Compound  Space group  Case  Theory  Density of electronic states g(E) within roughly 0.2 eV on either side of the Fermi level [states/eV per atom]  Average Fermi velocity [10⁵ m/s]  Average in-plane stress (tensile positive) [GPa]
AlBNP  Pmm2  -2% biaxial strain in the (010) plane  r2SCAN-L  0.152  8.792  -4.887